First-principles data

ωB97X-D3(BJ) predicts that the transition state of the gas-phase oxidative addition Ru(cymene) + HF → RuH(cymene)F (singlet path, step 2 of 2; cymene: p-cymene) has a magnitude of the imaginary frequency of 1417 cm-1 and a total Hirshfeld charge on the first reactant's atoms of 0.10 e.

ωB97X-D3(BJ) gives the transition state of the gas-phase oxidative addition Pt(CH3)2(cod) + Cl2 → Pt(CH3)2(cod)Cl2 (singlet path; cod: 1,5-cyclooctadiene) a magnitude of the imaginary frequency of 60 cm-1 and a total Hirshfeld charge on the first reactant's atoms of 0.74 e.

ωB97X-D3(BJ) predicts that the transition state of the gas-phase ligand exchange InH(CH3)2 + SiH4 → InH2(CH3) + SiH3CH3 (singlet path) has a magnitude of the imaginary frequency of 464 cm-1, a In-Si distance (additional bond between the two reactants) of 2.82 Å, a In-Si Mayer bond order (additional bond between the two reactants) of 0.26 and a total Hirshfeld charge on the first reactant's atoms of 0.10 e.

ωB97X-D3(BJ) gives the gas-phase W(CH<sub>3</sub>)<sub>6</sub> + CH<sub>3</sub> → W(CH<sub>2</sub>)(CH<sub>3</sub>)<sub>5</sub> + CH<sub>4</sub> abstraction transition state (doublet path) a magnitude of the imaginary frequency of 1543 cm-1, a total Hirshfeld charge on the first reactant's atoms of -0.02 e and a net spin population on the first reactant's atoms of 0.46.

ωB97X-D3(BJ) gives the first-order saddle point on the gas-phase ligand-exchange pathway from RuF5 + SiH2I2 to RuF4I + SiH2FI (quartet path, step 3 of 3) a magnitude of the imaginary frequency of 25 cm-1, a total Hirshfeld charge on the first reactant's atoms of -0.27 e and a net spin population on the first reactant's atoms of 2.05.

ωB97X-D3(BJ) predicts that the transition state for gas-phase oxidative addition of Si2H6 to RhCl3 to give Rh(SiH3)2Cl3 (reaction path with spin multiplicity 3, step 2 of 2) has a magnitude of the imaginary frequency of 347 cm-1, a Rh-H distance (additional bond between the two reactants) of 2.02 Å, a Rh-H Mayer bond order (additional bond between the two reactants) of 0.22, a total Hirshfeld charge on the first reactant's atoms of -0.21 e and a net spin population on the first reactant's atoms of 1.70.

ωB97X-D3(BJ) gives the transition state for gas-phase oxidative addition of HBr to Mo(CO)5 to give MoHBr(CO)5 (elementary reaction 2 of 2 in the spin-singlet route) a magnitude of the imaginary frequency of 639 cm-1 and a total Hirshfeld charge on the first reactant's atoms of 0.14 e.

ωB97X-D3(BJ) gives the transition state of the gas-phase oxidative addition Ir(hfac)(CO) + H2O → IrH(hfac)(OH)(CO) (singlet path; hfac: hexafluoroacetylacetonate) a magnitude of the imaginary frequency of 1157 cm-1 and a total Hirshfeld charge on the first reactant's atoms of 0.04 e.

ωB97X-D3(BJ) predicts that the transition state of the gas-phase abstraction Ir(EtCp)(CO)2 + NH2 → Ir(cyclo[C(CHCH3)CHCHCHCH])(CO)2 + NH3 (doublet path) has a magnitude of the imaginary frequency of 1780 cm-1, a total Hirshfeld charge on the first reactant's atoms of 0.09 e and a net spin population on the first reactant's atoms of 0.44.

ωB97X-D3(BJ) predicts that the gas-phase TS for protolytic formation of SiI<sub>4</sub> from SiI<sub>3</sub>OCH<sub>3</sub> and HI with release of CH<sub>3</sub>OH (singlet path) has a magnitude of the imaginary frequency of 107 cm-1 and a total Hirshfeld charge on the first reactant's atoms of 0.19 e.

ωB97X-D3(BJ) gives the transition state of the gas-phase oxidative addition Rh(Me-amd)(CO) + CH4 → RhH(Me-amd)(CH3)(CO) (singlet path; Me-amd: N,N'-dimethylacetamidinate) a magnitude of the imaginary frequency of 602 cm-1 and a total Hirshfeld charge on the first reactant's atoms of 0.08 e.

ωB97X-V predicts that the transition state of the gas-phase protolysis Ni(acac)2 + HCOOH → Ni(HCOO)(acac) + Hacac (triplet path; Hacac: acetylacetone (enol), acac: acetylacetonate) has a magnitude of the imaginary frequency of 108 cm-1, a total Hirshfeld charge on the first reactant's atoms of 0.17 e and a net spin population on the first reactant's atoms of 1.93.

ωB97X-D3(BJ) gives the transition state of the gas-phase addition WOCl4 + HCOOH → W(HCOO)(OH)Cl4 (singlet path) a magnitude of the imaginary frequency of 111 cm-1 and a total Hirshfeld charge on the first reactant's atoms of -0.09 e.

B3LYP-D4/C-PCM gives the transition state in the aqueous cleavage of the Hf-N bond of Hf(OH)3-NH2 (a cluster model of the oxidised surface of a nitride of Hf) by acid hydrolysis with H3O⁺ (3 further explicit waters, etchant at 1 mol/L, hydrolysis; at this point: Hf-N breaks) a magnitude of the imaginary frequency of 176 cm-1.

ωB97X-D3(BJ) gives the transition state of the gas-phase oxidative addition Mo(EtCp)2 + SiH4 → MoH(EtCp)2(SiH3) (triplet path) a magnitude of the imaginary frequency of 201 cm-1, a total Hirshfeld charge on the first reactant's atoms of 0.21 e and a net spin population on the first reactant's atoms of 1.84.

ωB97X-D3(BJ) gives the transition state of the gas-phase protolysis AlF2I + HI → AlFI2 + HF (singlet path) a magnitude of the imaginary frequency of 784 cm-1 and a total Hirshfeld charge on the first reactant's atoms of -0.16 e.

ωB97X-D3(BJ) predicts that the transition state of the gas-phase reaction Mo(MeCp)(CO)(NO) + Si(NH2)(OSiH3)3 → MoH(NHSi(OSiH3)3)(MeCp)(CO)(NO) (singlet path; second reactant: a molecular model of an amino group on oxide; surface modeled: silicon oxynitride) has a magnitude of the imaginary frequency of 1207 cm-1, a C-H distance (additional bond between the two reactants) of 1.76 Å, a C-H Mayer bond order (additional bond between the two reactants) of 0.20 and a total Hirshfeld charge on the first reactant's atoms of 0.20 e.

ωB97X-D3(BJ) gives the transition state for the gas-phase protolysis reaction RuOF4 + HBr → RuOBrF3 + HF (via the spin-singlet route) a magnitude of the imaginary frequency of 608 cm-1 and a total Hirshfeld charge on the first reactant's atoms of -0.16 e.

ωB97X-D3(BJ) gives the TS of the ligand exchange TiBr<sub>4</sub>(g) + TiCl<sub>4</sub>(g) → TiBr<sub>3</sub>Cl(g) + TiBrCl<sub>3</sub>(g) (singlet path, step 1 of 2) a magnitude of the imaginary frequency of 54 cm-1 and a total Hirshfeld charge on the first reactant's atoms of 0.03 e.

B3LYP-D4/C-PCM gives the first transition state in the aqueous cleavage of the Ti-O bond of Ti(OH)2F-OTi(OH)3 (a cluster model of TiO2) by HCl (3 further explicit waters, etchant at 1 mol/L, its parts already together, a path on which the metal first binds the new group; at this point: Ti-Cl forms) a magnitude of the imaginary frequency of 52 cm-1.

ωB97X-D3(BJ) predicts that the transition state of the gas-phase ligand exchange AlH(CH3)2 + Si(CH3)3(N(CH3)2) → Al(N(CH3)2)(CH3)2 + SiH(CH3)3 (singlet path) has a magnitude of the imaginary frequency of 117 cm-1, a Al-Si distance (additional bond between the two reactants) of 2.77 Å, a Al-Si Mayer bond order (additional bond between the two reactants) of 0.19 and a total Hirshfeld charge on the first reactant's atoms of -0.02 e.

ωB97X-D3(BJ) gives the transition state of the gas-phase protolysis TaH2Cp2(OH) + H2O → TaHCp2(OH)2 + H2 (singlet path) a magnitude of the imaginary frequency of 1061 cm-1, a Ta-H distance (additional bond between the two reactants) of 2.00 Å, a Ta-H Mayer bond order (additional bond between the two reactants) of 0.23 and a total Hirshfeld charge on the first reactant's atoms of 0.07 e.

ωB97X-D3(BJ) gives the TS of the ligand exchange InF<sub>3</sub>(g) + SiH(CH<sub>3</sub>)<sub>3</sub>(g) → InHF<sub>2</sub>(g) + SiF(CH<sub>3</sub>)<sub>3</sub>(g) (singlet path) a magnitude of the imaginary frequency of 179 cm-1, a In-Si distance (additional bond between the two reactants) of 3.01 Å, a In-Si Mayer bond order (additional bond between the two reactants) of 0.16 and a total Hirshfeld charge on the first reactant's atoms of -0.16 e.

ωB97X-D3(BJ) gives the transition state of the gas-phase ligand exchange SiCl(CH2CH3)2(CH3) + Zn(C2H5)2 → SiCl(CH2CH3)3 + Zn(C2H5)(CH3) (singlet path) a magnitude of the imaginary frequency of 110 cm-1, a Si-Zn distance (additional bond between the two reactants) of 2.61 Å, a Si-Zn Mayer bond order (additional bond between the two reactants) of 0.18 and a total Hirshfeld charge on the first reactant's atoms of -0.21 e.

ωB97X-D3(BJ) gives the transition state of the gas-phase ligand exchange Rh(acac)(cod) + BCl3 → Rh(cod)Cl + BCl2OC(CH3)(CHC(CH3)(O)) (singlet path, step 2 of 2; acac: acetylacetonate, cod: 1,5-cyclooctadiene) a magnitude of the imaginary frequency of 77 cm-1 and a total Hirshfeld charge on the first reactant's atoms of 0.30 e.

ωB97X-D3(BJ) predicts that the transition state of the gas-phase ligand exchange Ir(EtCp)(CO)2 + AlH3 → IrH(CO)2 + AlH2(EtCp) (singlet path, step 1 of 2) has a magnitude of the imaginary frequency of 318 cm-1, a Ir-Al distance (additional bond between the two reactants) of 2.92 Å, a Ir-Al Mayer bond order (additional bond between the two reactants) of 0.18 and a total Hirshfeld charge on the first reactant's atoms of 0.24 e.

ωB97X-D3(BJ) predicts that the transition state of the gas-phase abstraction Si(CH3)3(N(CH3)2) + O → Si(CH2)(CH3)2(N(CH3)2) + OH (triplet path) has a magnitude of the imaginary frequency of 1452 cm-1, a total Hirshfeld charge on the first reactant's atoms of 0.14 e and a net spin population on the first reactant's atoms of 0.55.

ωB97X-D3(BJ) predicts that the gas-phase TS for protolytic formation of TiBrF<sub>3</sub> from TiF<sub>4</sub> and HBr with release of HF (singlet path) has a magnitude of the imaginary frequency of 584 cm-1 and a total Hirshfeld charge on the first reactant's atoms of -0.04 e.

ωB97X-D3(BJ) gives the transition state of the gas-phase oxidative addition Rh(hfac)(CO) + H2O → RhH(hfac)(OH)(CO) (singlet path; hfac: hexafluoroacetylacetonate) a magnitude of the imaginary frequency of 1018 cm-1 and a total Hirshfeld charge on the first reactant's atoms of 0.14 e.

ωB97X-D3(BJ) gives the transition state of the gas-phase protolysis WHCp2Cl + HCl → WCp2Cl2 + H2 (singlet path) a magnitude of the imaginary frequency of 510 cm-1, a W-H distance (additional bond between the two reactants) of 2.47 Å, a W-H Mayer bond order (additional bond between the two reactants) of 0.16 and a total Hirshfeld charge on the first reactant's atoms of 0.52 e.

ωB97X-D3(BJ) gives the transition state of the gas-phase ligand exchange SnCl2 + SiF4 → SnClF + SiClF3 (singlet path, step 2 of 2) a magnitude of the imaginary frequency of 101 cm-1 and a total Hirshfeld charge on the first reactant's atoms of 0.24 e.

ωB97X-D3(BJ) gives the transition state of the gas-phase protolysis Si(CH3)4 + N2H4 → Si(CH3)3(NHNH2) + CH4 (singlet path) a magnitude of the imaginary frequency of 760 cm-1 and a total Hirshfeld charge on the first reactant's atoms of -0.23 e.